SevenNet-l3i5 (machine-learned potential) gives rhombohedral BaSnF6 [R-3m, no. 166] (using the BaIrF6 cell parameters) a lowest optical phonon frequency at Γ (imaginary shown as negative) of -41.42 cm-1.
PET-MAD-S 1.6 (machine-learned potential) predicts that tetragonal K2HgSnSe4 [I-42m, no. 121] (ε_biax = +3% in the (001) plane) has a lowest optical phonon frequency at Γ (imaginary shown as negative) of 32.35 cm-1.